[r2SCAN] Ti2GaN (R-3m): heat of formation = -1.27 eV/atom
[r2SCAN] PtSiBi (C2/m): heat of formation = -0.36 eV/atom
[r2SCAN] Ba4SnBi (I41/amd): heat of formation = -0.86 eV/atom
[r2SCAN] CaGeF6 (R-3): heat of formation = -3.30 eV/atom
[r2SCAN] BaCu2P2 (I4/mmm): heat of formation = -0.64 eV/atom
[r²SCAN+U] Li4Cr3VO8 (P2/m): heat of formation = -2.42 eV/atom
[r²SCAN+U] InPuCl5 (P1): heat of formation = -1.85 eV/atom
[r2SCAN] CuAu2Ga2 (Cmc21): heat of formation = -0.13 eV/atom